gaseous SiH3(NH2), name: aminosilane | binary-encounter-Bethe (BEB) theory on Hartree-Fock orbitals with an ωB97M-V threshold (remark: not checked against measurements) | total electron-impact ionization cross section at 10 eV 0.000703 Å² | total electron-impact ionization cross section at 12 eV 0.254 Å² | total electron-impact ionization cross section at 15 eV 0.952 Å² | total electron-impact ionization cross section at 20 eV 2.53 Å² | total electron-impact ionization cross section at 30 eV 4.86 Å² | total electron-impact ionization cross section at 50 eV 6.58 Å²
gaseous LiBr, name: lithium bromide | binary-encounter-Bethe (BEB) theory on Hartree-Fock orbitals with an ωB97M-V threshold (remark: not checked against measurements) | total electron-impact ionization cross section at 10 eV 0.377 Å² | total electron-impact ionization cross section at 12 eV 1.60 Å² | total electron-impact ionization cross section at 15 eV 3.23 Å² | total electron-impact ionization cross section at 20 eV 5.07 Å² | total electron-impact ionization cross section at 30 eV 6.79 Å² | total electron-impact ionization cross section at 50 eV 7.51 Å²